Computed values

(101) Ir1 Zr3 surface [#121], thickness t = 12.5 Å | LDA (remark: doubtful: it includes the strain energy of another functional's geometry) | E_surf 2.2 J/m²
(110) Ag5 F4 S1 surface [#87], thickness t = 11.0 Å | vdW-DF-cx (remark: doubtful: it includes the strain energy of another functional's geometry) | E_surf 0.8 J/m²
(010) Ge4 Ni2 Zr3 surface [#12], thickness t = 8.0 Å | r²SCAN+rVV10 (remark: doubtful: it includes the strain energy of another functional's geometry) | E_surf 1.8 J/m²
(110) Co1 Hf1 In1 Ti1 surface [#99], thickness t = 6.3 Å | PET-OMat-S (machine-learned potential) | E_surf 1.3 J/m²
(11-20) Pb1 Se2 Sn1 surface [#166], thickness t = 4.3 Å | r²SCAN+SOC (remark: doubtful: it includes the strain energy of another functional's geometry) | E_surf 0.2 J/m²
(100) Al2 Ba1 S4 surface [#125], thickness t = 11.5 Å | r2SCAN | E_surf 0.3 J/m²
Ti2Nb2CN3 [P4/mmm], (110) surface, 6.5 Å film | MACE-MPA-0 (machine-learned potential) | E_surf 1.3 J/m²
(11-20) Co1 H6 Li1 Na2 surface [#164], thickness t = 10.0 Å | r2SCAN | E_surf 0.5 J/m²
SrPtIn [P-62m], (10-10) surface, 19.7 Å film | LDA (remark: doubtful: it includes the strain energy of another functional's geometry) | E_surf 1.1 J/m²
(001) Al1 La1 Zn1 surface [#12], thickness t = 10.9 Å | PBEsol | E_surf 0.9 J/m²
(010) Ru1 Sc1 Ta2 surface [#71], thickness t = 4.5 Å | LDA (remark: doubtful: it includes the strain energy of another functional's geometry) | E_surf 2.4 J/m²
(10-10) In3 Ir2 Ti3 surface [#189], thickness t = 6.3 Å | PET-MAD-S 1.6 (machine-learned potential) | E_surf 2.1 J/m²
NaBTiO4 [I-4], (100) surface, 4.9 Å film | r²SCAN+D3(BJ)-ATM | E_surf 0.6 J/m²
(001) Ca1 Cu2 In1 surface [#51], thickness t = 14.3 Å | PET-OMat-S (machine-learned potential) | E_surf 0.6 J/m²
(100) As2 In1 Rb1 Zn1 surface [#12], thickness t = 20.2 Å | r2SCAN | E_surf 0.4 J/m²
(11-20) O2 Sr1 Zn1 surface [#166], thickness t = 7.6 Å | r2SCAN | E_surf 0.6 J/m²
(001) Mo2 V7 W2 surface [#12], thickness t = 5.7 Å | optPBE-vdW (remark: doubtful: it includes the strain energy of another functional's geometry) | E_surf 3.0 J/m²
(110) Au1 Ba2 surface [#227], thickness t = 11.6 Å | r²SCAN+SOC (remark: doubtful: it includes the strain energy of another functional's geometry) | E_surf 0.4 J/m²
(10-10) Ga1 Pd2 Rh1 Sc4 surface [#166], thickness t = 5.3 Å | MACE-MPA-0 (machine-learned potential) | E_surf 1.3 J/m²
(100) Ba2 Cd1 Sb2 surface [#36], thickness t = 9.7 Å | r2SCAN | E_surf 0.7 J/m²
(110) Hg1 Se1 surface [#31], thickness t = 7.8 Å | HSE06 (remark: doubtful: it includes the strain energy of another functional's geometry) | E_surf -0.1 J/m²
(100) La2 O2 Pd1 surface [#139], thickness t = 5.9 Å | r²SCAN+D3(BJ)-ATM | E_surf 1.1 J/m²
(11-20) Al3 Pt2 surface [#164], thickness t = 6.3 Å | PET-OMat-S (machine-learned potential) | E_surf 1.3 J/m²
(11-20) Cl6 Mn1 Rb1 V1 surface [#149], thickness t = 9.5 Å | r2SCAN (remark: doubtful: the cells may differ in a second way, such as a distortion that only some of them made, so their differences needn't come from the stated change) | E_surf 0.2 J/m²
(10-10) Mg2 Rh1 Si1 surface [#194], thickness t = 3.6 Å | r²SCAN+SOC (remark: doubtful: it includes the strain energy of another functional's geometry) | E_surf 1.5 J/m²
(11-20) Cd2 Mg1 Se2 Te1 surface [#156], thickness t = 6.6 Å | r2SCAN | E_surf 0.4 J/m²
(101) Cr1 Mo4 Nb1 surface [#123], thickness t = 11.8 Å | PBEsol | E_surf 3.3 J/m²
(100) Cl2 Fr4 O1 surface [#139], thickness t = 8.7 Å | PET-MAD-S 1.6 (machine-learned potential) | E_surf 0.1 J/m²
(100) Mo1 Ta1 surface [#129], thickness t = 8.0 Å | PBEsol | E_surf 3.6 J/m²
(11-20) Cd5 S4 Se1 surface [#166], thickness t = 3.8 Å | r2SCAN | E_surf 0.5 J/m²
(001) Hf1 Ni2 Si1 surface [#51], thickness t = 12.1 Å | r2SCAN | E_surf 2.7 J/m²
(010) B1 C3 K2 N3 surface [#43], thickness t = 10.0 Å | HSE06 | E_surf 0.2 J/m²